Calculated properties

At the r2SCAN+rVV10 level, a freestanding (210)-oriented brookite (Pbca) TiO2 film 6 cation layers thick (Miller indices referred to a 9.2 × 5.4 × 5.1 Å cell, clean surface) (remark: the same calculation in HSE06 missed its lab check; the k-mesh can miss a band edge) shows an ionisation energy (from the bulk band edge, mean of both faces) of 7.53 eV.
At the binary-encounter-Bethe (BEB) theory on Hartree-Fock orbitals with an ωB97M-V threshold level, gaseous Re(OH) (name: hydroxorhenium) (remark: not checked against measurements; Hartree-Fock's electronic state may differ from DFT's) shows an electron-impact ionization rate coefficient (Maxwellian electrons, kT = 2 eV) of 5e-16 m³/s, an electron-impact ionization rate coefficient (Maxwellian electrons, kT = 3 eV) of 2.9e-15 m³/s, an electron-impact ionization rate coefficient (Maxwellian electrons, kT = 5 eV) of 1.4e-14 m³/s and an electron-impact ionization rate coefficient (Maxwellian electrons, kT = 10 eV) of 6e-14 m³/s.
According to LC-ωPBE-D3(BJ)/SMD//B3LYP-D4, the aqueous cleavage of the Mo-O bond of MoO2(OH)-OMoO2OH (a cluster model of MoO3) by HBr (3 further explicit waters, etchant at 1 mol/L, its parts already together, a path on which the metal first binds the new group) (remark: this method missed its lab check; the change with temperature is unreliable; the vibrations don't confirm a saddle; the metal has fewer neighbors than in many solids, so may react far more easily than its film; the metal may hold too few waters; ωB97M-V's barriers on metals are below measured ones; forms with a further bridge, which can be much lower, were left out) has a log10 of the Eyring rate per bond in s⁻¹ (80 °C, 1 mol/L of preassociated etchant) of 3.7.
At the r2SCAN+rVV10 level, the etch step HBr(g) → Br (on 1 Al) + H (on 3 Al) (HBr breaking its H-Br bond) on clean Al(111) (lateral cell area of 1.10 nm²) (remark: not checked against measurements) shows an adsorption energy before reaction (negative if bound) of -0.22 eV and a reaction energy (from the separated reactants to the product) of -1.25 eV.